Calculated properties

| crystal | space group | system | lab value | theory | remark | result |
|---|---|---|---|---|---|---|
| K2HfH6 | P-62m | - | - | PBEsol | - | softest optical mode frequency at q = 0 (negative if unstable) 85.22 cm⁻¹; average ε∞ 3.861; n∞ (orientational average) 1.965; birefringence (ne − no) 0.187 |
| HfV2MoO6 | R3 | - | - | r2SCAN | doubtful | formation energy from the elements -2.66 eV/atom |
| GeSi2 | I-4m2 | - | - | r2SCAN | - | theoretical Eg 0.74 eV |
| Cs2Al2Sb2S | C2/m | - | - | r2SCAN | - | electron band mass 0.29 m₀ |
| ZrTi4MoN6 | P3m1 | - | - | optB88-vdW | doubtful: it includes the strain energy of another functional's geometry | formation energy from the elements -1.66 eV/atom |
| BeTe | P-3m1 | - | BeTe (F-43m): band gap 2.8 eV (indirect) | GW (G0W0@PBE) | - | theoretical Eg 2.85 eV |
| HfSn2PtS8 | C2/m | - | - | PBEsol | without LO-TO splitting | top zone-centre optical mode 331 cm⁻¹ |
| PbCr2O6 | P-31m | - | - | r2SCAN | - | magnetic moment per atom 0.24 μB/atom |
| Cu3Si (tricopper silicide) | Pm-3m | at the lattice parameters of Ni3Si | - | vdW-DF-C09 | - | density of states within about 0.2 eV of the Fermi energy 0.246 states/eV per atom; ⟨vF⟩ 10.43 10⁵ m/s |
| TaNiCo4 | F-43m | - | - | LDA | - | density of states within about 0.2 eV of the Fermi energy 1.815 states/eV per atom; spin polarization around the Fermi energy -64.96 %; highest spin magnetic moment among all atomic sites 0.934 μ_B |
| ordered BeS0.2Te0.8 | R3m | - | - | PBEsol+U | - | directional harmonic mean hole mass ⟨1/mh*⟩⁻¹ 0.310 m₀ |
| SrMgNI | P-6m2 | - | - | GLLB-SC | - | theoretical smallest direct gap 3.055 eV |
| Cd3Al3SbAs2Se3 | Cm | - | - | r2SCAN | - | electron band mass 0.12 m₀ |
| Ag4O3 | I41/amd | - | - | N12 | - | volume 16.1 Å3/atom |
| MgCd2Be2Te5 | I-4m2 | +1.12% shear strain between [001] and [110] | - | r2SCAN | - | softest optical mode frequency at q = 0 (negative if unstable) 31.45 cm⁻¹; average ε∞ 6.721; n∞ (orientational average) 2.592 |
| ordered Sn0.125Ge0.125Si0.75 | P3m1 | - | - | LDA | without LO-TO splitting | top zone-centre optical mode 489 cm⁻¹ |